Simulation summary

(001)-oriented polar orthorhombic Hf0.5Zr0.5O2 (space group Pca2_1) between short-circuited (110)-oriented tungsten electrodes (8 cation planes thick, ordered alloy, bcc W strained to fit the film, abrupt single-domain model, polarization counted from cubic fluorite, with 1/2 H added for each outermost cation at its top interface) was studied in RPBE on r²SCAN+rVV10 geometries (remark: not checked against measurements), where its up-minus-down polarization difference in n-type SBH, averaged over both electrodes equals -0.18 eV and its Eup − E_down per unit area equals -0.11 J m⁻².
Within PBEsol on r²SCAN+rVV10 geometries, (001)-oriented polar orthorhombic Hf0.5Zr0.5O2 (space group Pca2_1) between short-circuited (110)-oriented molybdenum electrodes (8 cation planes thick, ordered alloy, bcc Mo strained to fit the film, abrupt single-domain model, polarization counted from cubic fluorite, with Y in place of all the outermost cations and 1/2 O removed for each outermost cation at its top interface) (remark: not checked against measurements) is found to have an up-minus-down polarization difference in n-type SBH, averaged over both electrodes of -0.92 eV and a Eup − E_down per unit area of -0.69 J m⁻².